First-principles data

With DFT (r2SCAN), we obtain for Nd3Ge2Si4N11 [P4bm] a ΔEf of -1.21 eV/atom.
Calculations on ZrTaSi [I4/mmm, no. 139] with DFT (r2SCAN) yield a ΔEf of -0.76 eV/atom.
With DFT (r2SCAN), we obtain for Zr2WC3 [P63/mmc] a ΔEf of -0.71 eV/atom.
Calculations on Pd3S2 [R32, no. 155] with DFT (r2SCAN) yield a ΔEf of -0.28 eV/atom.
With LAK, we obtain for LaBiO3 [C2/m, no. 12] a ΔEf of -2.53 eV/atom.
Calculations on germanium triphosphide [R-3m, no. 166] with r2SCAN+rVV10 yield a ΔEf of 0.01 eV/atom.
With r2SCAN+D4, we obtain for LaSiC6 [P6/mmm] a ΔEf of -0.20 eV/atom.
Calculations on Rb8Hg2In5VTe16 [P-42m, no. 111] with r2SCAN+rVV10 yield a ΔEf of -0.79 eV/atom.
Calculations on calcite calcium carbonate with r2SCAN+rVV10 yield a ΔEf of -2.47 eV/atom. Experiment gives it a formation enthalpy of -2.5017 eV/atom (calcite).
Calculations on K2Zr2W13Bi2 [P4/nmm, no. 129] with r2SCAN+rVV10 yield a ΔEf of -0.04 eV/atom.
Calculations on K3TaS4 [Pnma, no. 62] with r2SCAN+rVV10 yield a ΔEf of -1.48 eV/atom.
With r2SCAN+rVV10, we obtain for Zn4In3Ge4Te12 [P3m1, no. 156] a ΔEf of -0.27 eV/atom.
With r2SCAN+U, we obtain for Ag6Mn5AuF36 [P-1, no. 2] a ΔEf of -1.93 eV/atom.
Calculations on Zn2SiO4 [Fd-3m] with DFT (r2SCAN) yield a ΔEf of -2.16 eV/atom. Experiment gives Zn2SiO4 (R-3) a formation enthalpy of -1636.7 kJ/mol (298 K).
With DFT-PBEsol, we obtain for Zr3Pb2C2 [R-3m, no. 166] a ΔEf of -0.65 eV/atom.
Calculations on Dy10TiSi9O34 [Cm, no. 8] with DFT (r2SCAN) yield a ΔEf of -3.48 eV/atom.